First-principles data

According to r2SCAN+rVV10 on rescaled rev-vdW-DF2 geometries, the N adatom on the Al-terminated RuAl(100) surface (1.4 N atoms/nm², most stable site) (remark: the same calculation in rev-vdW-DF2 missed its lab check on pure metals) has an adsorption energy of N relative to gas-phase NH3 − 3/2 H2 (negative = exothermic) of 0.30 eV.

According to HSE06-D3//r2SCAN+rVV10, GaN(0001) with three Cl for every four top Ga atoms and adsorbed AlCl3 (coverage 0.95 per nm², intact) (remark: not checked against measurements; the slab has an unscreened polarization field) has an adsorption energy E_ads, with ½ E(Al2Cl6) as the adsorbate reference of 0.01 eV.

At the HSE06-D3(BJ) on r2SCAN+rVV10 geometries level, one He atom on free-standing graphene with a six-atom hole (one ring) whose 6 rim atoms each carry one H (remark: r2SCAN+rVV10 missed its lab check on the few such cases measured) shows an E(physisorbed system) − E(clean surface) − E(free adsorbate) of -0.025 eV.

According to rev-vdW-DF2//r2SCAN+rVV10, AlCl3 precursor or reactant on an unpassivated β-Ga2O3(010) surface (coverage 0.73 per nm², intact) (remark: not checked against measurements; the surface is metastable, as it has a lower form; at best metastable, as a reacted form is lower in r2SCAN+rVV10) has an adsorption energy E_ads, with ½ E(Al2Cl6) as the adsorbate reference of -2.57 eV.

At the HSE06-D3//r2SCAN+rVV10 level, AlMe3 adsorbed on bare GaP(110) (coverage 0.80 per nm², intact) (remark: the same calculation in r2SCAN+rVV10 missed its lab check) shows an adsorption energy relative to half a TMA dimer in the gas phase of -1.07 eV.

At the HSE06-D3//r2SCAN+rVV10 level, AlCl3 adsorbed on the clean adatom–rest-atom reconstructed Ge(111)-(2×2) surface (coverage 0.60 per nm², intact) (remark: the same calculation in r2SCAN+rVV10 missed its lab check) shows an adsorption energy E_ads, with ½ E(Al2Cl6) as the adsorbate reference of -1.17 eV.

At the RPBE-D3(0) on r2SCAN+rVV10 geometries level, one Xe atom on free-standing monolayer h-BN with a triangular nine-atom hole (six B and three N) whose 9 rim atoms each carry one H (remark: r2SCAN+rVV10 missed its lab check on the few such cases measured) shows an E(physisorbed system) − E(clean surface) − E(free adsorbate) of -0.200 eV.

According to r2SCAN+rVV10, AlMe2Cl adsorbed on hydroxylated rutile SnO2(110), with 4.7 terminal OH and 4.7 bridging OH per nm² (coverage 0.78 per nm², intact) (remark: not checked against measurements; depends on the slab's thickness; at best metastable, as a reacted form is lower in r2SCAN+rVV10; a bond of the surface opens) has an adsorption energy relative to ½ [AlMe2Cl]2 of -1.15 eV.

According to HSE06-D3//r2SCAN+rVV10, AlMe2Cl adsorbed on β-Si3N4(10-10) with 4.5 NH2 and 4.5 NH per nm² (coverage 0.76 per nm², intact) (remark: not checked against measurements) has an adsorption energy relative to ½ [AlMe2Cl]2 of -1.38 eV.

According to rev-vdW-DF2 on r2SCAN+rVV10 geometries, one He atom on free-standing pristine monolayer InSe (remark: r2SCAN+rVV10 missed its lab check on the few such cases measured) has an E(physisorbed system) − E(clean surface) − E(free adsorbate) of -0.010 eV and an E(in-pore minimum) − E(sheet) − E(free gas) of 0.57 eV.

According to HSE06-D3//r2SCAN+rVV10, AlCl3 adsorbed on bare InP(110) (coverage 0.68 per nm², intact) (remark: the same calculation in r2SCAN+rVV10 missed its lab check) has an adsorption energy E_ads, with ½ E(Al2Cl6) as the adsorbate reference of -1.91 eV.

According to HSE06-D3//r2SCAN+rVV10, AlCl3 adsorbed on fluorinated wurtzite ZnO(0001), with 5.6 bridging F per nm² (coverage 0.92 per nm², intact) (remark: not checked against measurements; partly dissociated, with a bond stretched by over 18%; the slab has an unscreened polarization field; at best metastable, as a reacted form is lower in r2SCAN+rVV10; a bond of the surface opens) has an adsorption energy E_ads, with ½ E(Al2Cl6) as the adsorbate reference of -3.08 eV.

According to r2SCAN+rVV10, the reaction InCH3(g) → InCH3* (adsorption of a growth species) on clean Si(001)-2×1, with its top layer of Ge (2.36 nm² cell) (remark: not checked against measurements) has an adsorption energy (negative if bound) of -2.16 eV.

At the ωB97M-V//r2SCAN+rVV10 level, AlCl3 adsorption on fluorinated bixbyite In2O3(111), F coverage 10.1 nm⁻² (coverage 0.56 per nm², intact) (remark: not checked against measurements; one of several forms of this termination; a bond of the surface opens) shows an adsorption energy E_ads, with ½ E(Al2Cl6) as the adsorbate reference of -2.17 eV.

According to r2SCAN+rVV10, AlMe2Cl adsorbed on bare WC(0001), ending in W (coverage 1.14 per nm², intact) (remark: this method missed its lab check; at best metastable, as a reacted form is lower in r2SCAN+rVV10) has an adsorption energy relative to ½ [AlMe2Cl]2 of -1.63 eV.

At the RPBE-D3//r2SCAN+rVV10 level, AlCl3/diamond(100)-2×1 (bare, symmetric dimers) (coverage 0.99 per nm², intact) (remark: the same calculation in r2SCAN+rVV10 missed its lab check; partly dissociated, with a bond stretched by over 18%) shows an adsorption energy E_ads, with ½ E(Al2Cl6) as the adsorbate reference of -1.42 eV.

At the rev-vdW-DF2 on r2SCAN+rVV10 geometries level, one Kr atom on free-standing monolayer h-BN with a ten-atom hole (two fused rings) whose 8 rim atoms each carry one H (the relaxed defect's two sides differ, and one is called the upper) (remark: r2SCAN+rVV10 missed its lab check on the few such cases measured) shows an adsorption energy (in its physisorption well on the upper side, negative if bound) of -0.122 eV and an adsorption energy (in its physisorption well on the way out below, negative if bound) of -0.140 eV.

According to rev-vdW-DF2//r2SCAN+rVV10, AlCl3(ads) on a-InGaZnO4, OH site density 6.9 /nm² (coverage 0.86 per nm², intact) (remark: not checked against measurements; one small patch, and a learned potential made the glass; the surface is metastable, as it has a lower form; a bond of the surface opens) has an adsorption energy E_ads, with ½ E(Al2Cl6) as the adsorbate reference of -1.89 eV.

At the RPBE on rescaled rev-vdW-DF2 geometries level, atomic P on the Al-terminated Al3Ta(110) surface (1.4 P atoms/nm², most stable site) (remark: the same calculation in rev-vdW-DF2 missed its lab check on pure metals) shows an adsorption energy of P relative to gas-phase PH3 − 3/2 H2 (negative = exothermic) of -0.58 eV.

At the rev-vdW-DF2 on r2SCAN+rVV10 geometries level, one Kr atom on free-standing graphene with a six-atom hole (one ring) (remark: r2SCAN+rVV10 missed its lab check on the few such cases measured) shows an E(physisorbed system) − E(clean surface) − E(free adsorbate) of -0.127 eV.

At the RPBE-D3//r2SCAN+rVV10 level, AlMe2Cl adsorbed on bare α-MoO3(010) (coverage 0.77 per nm², intact) (remark: not checked against measurements; the gap nearly closes, so it's sensitive to the cell and method; at best metastable, as a reacted form is lower in r2SCAN+rVV10) shows an adsorption energy relative to ½ [AlMe2Cl]2 of -0.13 eV.

At the rev-vdW-DF2 level, atomic O on the Si-terminated tetragonal WSi2(112) surface (1.2 O atoms/nm², most stable site) (remark: this method missed its lab check on pure metals) shows an O adsorption energy E_ads referenced to gas-phase H2O minus H2 (negative values are exothermic) of -1.02 eV.

At the r2SCAN+rVV10 level, AlMe3 adsorbed on hydroxylated α-Al2O3(1-102), with 4.1 terminal OH and 4.1 bridging OH per nm² (coverage 0.82 per nm², intact) (remark: not checked against measurements; at best metastable, as a reacted form is lower in r2SCAN+rVV10) shows an adsorption energy relative to half a TMA dimer in the gas phase of -1.32 eV.

According to rev-vdW-DF2//r2SCAN+rVV10, AlMe3 adsorbed on bare amorphous HfO2 (coverage 0.84 per nm², intact) (remark: not checked against measurements; one small patch, and a learned potential made the glass) has an adsorption energy relative to half a TMA dimer in the gas phase of -1.59 eV.